First-principles data

Crystal  Symmetry  Case  Method  Remark  Isotropic ¹⁷O hyperfine constant A_iso [MHz]  b(¹⁷O) in A∥ = a + 2b [MHz]  ¹⁷O quadrupolar coupling constant C_Q [MHz]  net unpaired spin inside the atomic Voronoi polyhedron [electrons]
monoclinic HfO2  P21/c  vacancy of Hf, charge +1, spin 1/2, about C1 symmetry, nucleus: O with 2 O at 1.41 to 1.43 Å and 1 Hf at 2.68 Å, part of the defect, 3.16 Å from the atom with the most spin  PBEsol on HSE06 geometries  a lower, rearranged state exists; the state is in doubt  -5.22  -4.88  20.2  0.028